Calculated properties

| formula | functional | work of adhesion W_adh for rigid separation [J/m^2] | equilibrium interlayer distance d_eq [angstrom] | contact work function [eV] | ΔE_vac on adding the sheet [eV] |
|---|---|---|---|---|---|
| ML BiOCl/In (101) | r2SCAN+rVV10 | 0.285 | 3.29 | 3.93 | 0.413 |
| ML GaS/Mg (0001) | r2SCAN+rVV10 | 0.204 | 3.64 | 3.91 | 0.0689 |